Calculated properties

crystal & case & method & remark & result \\
\hline
(NH2 + H)/GaN(10-10) at a coverage of one NH2 on each surface Ga and one H on each surface N & reaction N-GaMe2* + N2H4 → N-GaMe(NHNH2)* + CH4 (co-reactant's ligand exchange; following N-H* + GaMe3 → N-GaMe2* + CH4; the grafted Ga is bonded to one N and one NH2 of the surface), calculated in a cell of 0.99 square nanometers & HSE06-D3(BJ)//r2SCAN+rVV10 & - & theoretical gap of the thin slab with its surface states (before the step) 3.57 eV; highest occupied level of the slab (before the step, relative to vacuum) -5.83 eV; lowest unoccupied level of the slab (before the step, relative to vacuum) -2.27 eV; theoretical gap of the thin slab with its surface states (after the step, with any gaseous product gone) 3.57 eV; highest occupied level of the slab (after the step, with any gaseous product gone, relative to vacuum) -5.84 eV; lowest unoccupied level of the slab (after the step, with any gaseous product gone, relative to vacuum) -2.27 eV \\
β-phase Si3N4(0001) at coverages of 6.0 NH2 nm⁻² and 6.0 NH nm⁻² & reaction Ta-N-H* + TaCl5 → Ta-N-TaCl4* + HCl (next cycle's ligand exchange; following N-H* + TaCl5 → N-TaCl4* + HCl and then N-TaCl4* + NH3 → N-TaCl3(NH2)* + HCl and then N-TaCl3(NH2)* + NH3 → N-TaCl2(NH2)2* + HCl and then N-TaCl2(NH2)2* + NH3 → N-TaCl(NH2)3* + HCl and then N-TaCl(NH2)3* + NH3 → N-Ta(NH2)4* + HCl; the grafted Ta is bonded to one NH of the surface), calculated in a cell of 1.50 square nanometers & HSE06-D3(BJ)//r2SCAN+rVV10 & - & theoretical gap of the thin slab with its surface states (before the step) 4.10 eV; highest occupied level of the slab (before the step, relative to vacuum) -4.96 eV; lowest unoccupied level of the slab (before the step, relative to vacuum) -0.86 eV; theoretical gap of the thin slab with its surface states (after the step, with any gaseous product gone) 2.90 eV; highest occupied level of the slab (after the step, with any gaseous product gone, relative to vacuum) -6.44 eV; lowest unoccupied level of the slab (after the step, with any gaseous product gone, relative to vacuum) -3.54 eV \\
α-cristobalite SiO2(101) surface with 4.9 single silanol groups/nm² & reaction O-B(OMe)2* + H2O → O-B(OH)(OMe)* + MeOH (co-reactant's ligand exchange; following O-H* + B(OMe)3 → O-B(OMe)2* + MeOH; the grafted B is bonded to one O of the surface), calculated in a cell of 1.63 square nanometers & HSE06-D3(BJ)//r2SCAN+rVV10 & - & theoretical gap of the thin slab with its surface states (before the step) 7.12 eV; highest occupied level of the slab (before the step, relative to vacuum) -8.23 eV; lowest unoccupied level of the slab (before the step, relative to vacuum) -1.10 eV; theoretical gap of the thin slab with its surface states (at the transition state) 6.55 eV; theoretical gap of the thin slab with its surface states (after the step, with any gaseous product gone) 7.14 eV; highest occupied level of the slab (after the step, with any gaseous product gone, relative to vacuum) -8.61 eV \\
amorphous InGaZnO4 with 6.9 × 10¹⁴ OH groups/cm² & reaction O-SiMe2(NMe2)* + H2O → O-SiMe2(OH)* + HNMe2 (co-reactant's ligand exchange; following O-H* + SiMe2(NMe2)2 → O-SiMe2(NMe2)* + HNMe2; the grafted Si is bonded to one O of the surface), calculated in a cell of 1.16 square nanometers & HSE06-D3(BJ)//r2SCAN+rVV10 & one patch of a glass that a learned potential made & theoretical gap of the thin slab with its surface states (before the step) 2.98 eV; highest occupied level of the slab (before the step, relative to vacuum) -6.32 eV; lowest unoccupied level of the slab (before the step, relative to vacuum) -3.35 eV; theoretical gap of the thin slab with its surface states (after the step, with any gaseous product gone) 2.93 eV; highest occupied level of the slab (after the step, with any gaseous product gone, relative to vacuum) -6.83 eV; lowest unoccupied level of the slab (after the step, with any gaseous product gone, relative to vacuum) -3.90 eV \\
(2×1) Si0.5Ge0.5(100) with one chlorine atom chemisorbed on each atom of the surface dimers & etch step (*Ge)2(*GeCl)SiCl + Cl2(g) → (*Ge)2SiCl2 + *GeCl2 (Cl2 breaking the Si-Ge dimer bond), cleavage of the 2.46 Å bond of the Si initially coordinated by Cl at 2.04 Å and Ge at 2.38, 2.39 and 2.46 Å, cell area 1.22 nm² & HSE06-D3(BJ)//r2SCAN+rVV10 & its k-points omit Γ, so the gap may be too wide; one random arrangement of the alloy & theoretical gap of the thin slab with its surface states (before the step) 1.89 eV; highest occupied level of the slab (before the step, relative to vacuum) -6.59 eV; lowest unoccupied level of the slab (before the step, relative to vacuum) -4.69 eV; theoretical gap of the thin slab with its surface states (after the step, with any gaseous product gone) 1.89 eV; highest occupied level of the slab (after the step, with any gaseous product gone, relative to vacuum) -6.58 eV; lowest unoccupied level of the slab (after the step, with any gaseous product gone, relative to vacuum) -4.68 eV \\
Si(110) with a single hydrogen atom chemisorbed on each first-layer silicon atom & etch step H2O2(g) → H2O (near the surface, with no covalent bond to it) + O (on the site's own Si and its neighbour H), with the surface's Si-H parted (the first reaction of H2O2 near the Si-Si back bond of (*Si)(*SiH)2SiH), computational cell spanning 1.25 nm² in the surface plane & HSE06-D3(BJ)//r2SCAN+rVV10 & its k-points omit Γ, so the gap may be too wide & theoretical gap of the thin slab with its surface states (before the step) 2.51 eV; highest occupied level of the slab (before the step, relative to vacuum) -5.54 eV; lowest unoccupied level of the slab (before the step, relative to vacuum) -3.03 eV; theoretical gap of the thin slab with its surface states (at the transition state) 1.69 eV; theoretical gap of the thin slab with its surface states (with the products adsorbed) 2.51 eV \\
Cl-Ge(100) surface (2×1, 1 Cl on each dimer atom) & etch step (*Ge)2GeCl2 + H2O(g) → (*Ge)GeCl2(OH) + *GeH (H2O breaking the Ge-Ge back bond; once the site has reacted with 1 Cl2), computational cell spanning 1.28 nm² in the surface plane & HSE06-D3(BJ)//r2SCAN+rVV10 & includes the strain of a crowded layer; its k-points omit Γ, so the gap may be too wide; the saddle covers only a later part of the step & theoretical gap of the thin slab with its surface states (at the transition state) 1.71 eV \\
hydroxylated α-Al2O3(0001), with 15.3 bridging OH per nm² & reaction O-Zr(NEtMe)3* + H2O → O-Zr(NEtMe)2(OH)* + HNEtMe (co-reactant's ligand exchange; following O-H* + Zr(NEtMe)4 → O-Zr(NEtMe)3* + HNEtMe; the grafted Zr is bonded to one O and two OH of the surface), calculated in a cell of 1.37 square nanometers & HSE06-D3(BJ)//r2SCAN+rVV10 & the saddle covers only part of the step & theoretical gap of the thin slab with its surface states (at the transition state) 4.52 eV \\